| formula | system | functional | complex binding energy for Fermi level at the host's own trapped hole's level (positive means attraction) [eV] | complex binding energy for Fermi level in the middle of the gap (positive means attraction) [eV] | complex binding energy for Fermi level at the conduction band minimum (positive means attraction) [eV] | complex binding energy for neutral defects (positive means attraction) [eV] |
|---|---|---|---|---|---|---|
| monoclinic zirconia | pair made of a Nb substitutional on Zr and a Ge substitutional on Zr | hybrid DFT (HSE06) | 0.00 | 0.24 | -0.19 | 0.16 |